Task: estimate the r²SCAN result for the (310) surface of Bi2(TeO4)(TeO3)2 (C2/c).
Answer: ionization energy 6.76 eV